DFT results

DFT (PBEsol) predicts that O solute at the Al Σ5(310)[001] STGB (fcc) (number of solute atoms per unit GB area = 0.99 nm⁻²) (remark: the same calculation in r2SCAN missed its lab check) has a segregation energy from its most stable site in bulk Al (negative if bound) (most stable site) of -0.13 eV.